DFT results

| Crystal | System | Functional | Remark | Average length of the stretching bonds [Å] |
|---|---|---|---|---|
| α-cristobalite SiO2(101) surface with 4.9 single silanol groups per nm² | band of the O-H stretch of weakly hydrogen-bonded OH bonded to Si (the higher in wavenumber of 2 such; one mode per cell) at the reacting site after the step Mg-O-H* + HfCl4 → Mg-O-HfCl3* + HCl (earlier: MgCp2 binds at O-H and loses Cp as CpH, then H2O replaces the grafted group's Cp with OH, releasing CpH), 1.6 nm² per periodic cell | DFT (PBEsol) | the product may have lower forms | 0.975 |